Calculated properties

Q: What does PET-MAD-S 1.6 (machine-learned potential) give for monoclinic V4C3 [C2/m]?
A: The elastic Debye temperature is 737.8 K.

Q: What does PBEsol give for K3H2F [I4/mmm]?
A: The elastic Debye temperature is 319.9 K.

Task: estimate the PET-OMat-S (machine-learned potential) result for B3PAsSb [Imm2].
Answer: elastic Debye temperature 617.0 K

Task: estimate the PBEsol result for hexagonal PdTiS2 [P-6m2].
Answer: elastic Debye temperature 338.1 K

Q: What does PBEsol give for In5PAs4 [Imm2]?
A: The elastic Debye temperature is 247.1 K.

Task: estimate the PBEsol result for CsKS [P42/mmc].
Answer: elastic Debye temperature 137.1 K

Q: What does PBEsol give for tetragonal Pt2YCa [P4/mmm]?
A: The elastic Debye temperature is 231.9 K.

Q: What does HSE06 give for MgY2O4 [Imma]?
A: The elastic Debye temperature is 422.7 K.

Task: estimate the PBEsol result for orthorhombic PbZr3 [Cmcm].
Answer: elastic Debye temperature 233.9 K

Q: What does PBEsol give for tetragonal Hg2SiS4 [I-42m]?
A: The elastic Debye temperature is 189.4 K.

Q: What does PBEsol give for tetragonal AlZrC2 [P4/mmm]?
A: The elastic Debye temperature is 670.0 K.

Q: What does PBEsol give for orthorhombic Ti3NbN4 [Pmmm]?
A: The elastic Debye temperature is 871.1 K.

Q: What does HSE12 give for tetragonal Bi2MgSrCs2 [P-4m2]?
A: The elastic Debye temperature is 124.7 K.

Task: estimate the PBEsol0 result for monoclinic Cd2BN2Cl [C2/c].
Answer: elastic Debye temperature 252.5 K

Task: estimate the HSE06 result for triclinic KGe2H3O5 [P1].
Answer: elastic Debye temperature 305.2 K

Q: What does PBEsol give for In3P2As [Pmn21]?
A: The elastic Debye temperature is 273.6 K.